{"compound": "GePd4(100) surface", "space_group": "#65", "system": "4.0-Å-thick slab", "method": "mBEEF", "remark": "doubtful", "electronic DOS in a window of about ±0.2 eV centered on the Fermi energy [states/eV per atom]": 0.534}
{"compound": "AlPd2Y2(100) surface", "space_group": "#127", "system": "11.1-Å-thick slab", "method": "PBEsol", "electronic DOS in a window of about ±0.2 eV centered on the Fermi energy [states/eV per atom]": 0.680}
{"compound": "Co2MgV", "space_group": "#123", "method": "LDA", "electronic DOS in a window of about ±0.2 eV centered on the Fermi energy [states/eV per atom]": 0.838, "mean Fermi velocity ⟨vF⟩ [10⁵ m/s]": 2.022, "spin polarization near the Fermi level [%]": 29.64, "largest local magnetic moment (spin contribution) [Bohr magnetons]": 0.547}
{"compound": "Pt8Te(001) surface", "space_group": "#139", "system": "4.0-Å-thick slab", "method": "HSE06", "remark": "doubtful", "electronic DOS in a window of about ±0.2 eV centered on the Fermi energy [states/eV per atom]": 0.874}
{"compound": "Ni3Ru5(11-20) surface", "space_group": "#187", "system": "4.0-Å-thick slab", "method": "HSE06", "electronic DOS in a window of about ±0.2 eV centered on the Fermi energy [states/eV per atom]": 0.723}
{"compound": "Al2PdTi3(100) surface", "space_group": "#65", "system": "3.8-Å-thick slab", "method": "HLE17", "electronic DOS in a window of about ±0.2 eV centered on the Fermi energy [states/eV per atom]": 2.031}
{"compound": "Ni3Ru4", "system": "(100)-oriented film, thickness ≈ 8 Å, indexed as {221} in the underlying cubic cell, Fe substituted for the outermost Ru", "method": "r2SCAN", "electronic DOS in a window of about ±0.2 eV centered on the Fermi energy [states/eV per atom]": 1.072, "spin polarization near the Fermi level [%]": -2.28, "largest local magnetic moment (spin contribution) [Bohr magnetons]": 3.206}
{"compound": "Au2Ni4Si7(001) surface", "space_group": "#12", "system": "7.5-Å-thick slab", "method": "LDA", "electronic DOS in a window of about ±0.2 eV centered on the Fermi energy [states/eV per atom]": 0.482}
{"compound": "AlAuNiZr(11-20) surface", "space_group": "#164", "system": "10.6-Å-thick slab", "method": "SOGGA", "electronic DOS in a window of about ±0.2 eV centered on the Fermi energy [states/eV per atom]": 0.653}
{"compound": "BIr(100) surface", "space_group": "#129", "system": "4.3-Å-thick slab", "method": "r2SCAN", "remark": "doubtful", "electronic DOS in a window of about ±0.2 eV centered on the Fermi energy [states/eV per atom]": 0.497}
{"compound": "IrPd5", "space_group": "#187", "method": "r2SCAN", "electronic DOS in a window of about ±0.2 eV centered on the Fermi energy [states/eV per atom]": 1.918}
{"compound": "CoSi4Ti", "space_group": "#166", "method": "SCAN+rVV10", "electronic DOS in a window of about ±0.2 eV centered on the Fermi energy [states/eV per atom]": 0.290}